1. Pd4GaGe3 (space group Pm): DFT (r2SCAN) density 9.27 g/cm³, energy above competing phases -1 meV/atom, cohesive energy 4.34 eV/atom, states at Fermi level 0.23 per eV per atom
2. ordered CuAlTe1.5S0.5 (space group C2): r²SCAN+rVV10 density 5.04 g/cm³, energy above competing phases 33 meV/atom, cohesive energy 3.80 eV/atom
3. FeOCl-type TiNBr: r²SCAN+D4 density 4.25 g/cm³, energy above competing phases -40 meV/atom
4. double perovskite WZnCa2O6: r²SCAN+U density 6.06 g/cm³, energy above competing phases 16 meV/atom
5. CdSc2O (space group R-3m): DFT (r2SCAN) density 5.46 g/cm³, energy above competing phases 119 meV/atom, cohesive energy 4.67 eV/atom, states at Fermi level 0.58 per eV per atom
6. TiZrN (space group Pmmn): DFT (r2SCAN) density 5.86 g/cm³, energy above competing phases 73 meV/atom, cohesive energy 6.40 eV/atom, states at Fermi level 0.61 per eV per atom
7. HgPd2Cs2 (space group Immm): DFT (r2SCAN) density 7.34 g/cm³, energy above competing phases 87 meV/atom, cohesive energy 2.13 eV/atom, states at Fermi level 0.31 per eV per atom
8. Hf2Sc3N4 (space group C2/m): DFT (r2SCAN) density 7.89 g/cm³, energy above competing phases 76 meV/atom, cohesive energy 6.75 eV/atom, states at Fermi level 0.31 per eV per atom
9. InAg4Mg3 (space group R-3m): DFT (r2SCAN) density 6.99 g/cm³, energy above competing phases 0 meV/atom, cohesive energy 2.56 eV/atom, states at Fermi level 0.24 per eV per atom
10. SnPdPrH2 (space group P6_3/mmc): DFT (r2SCAN) density 7.86 g/cm³, energy above competing phases 20 meV/atom, states at Fermi level 0.24 per eV per atom
11. RhBiTe (space group P2_13): r²SCAN+rVV10 density 10.45 g/cm³, energy above competing phases -80 meV/atom, cohesive energy 4.06 eV/atom [lab value: RhBiTe (pyrite type): density = 10.61 g/cm³ (298 K, X-ray density)]
12. Mo2MgLa4O12 (space group R-3): r²SCAN+U density 6.68 g/cm³, energy above competing phases 25 meV/atom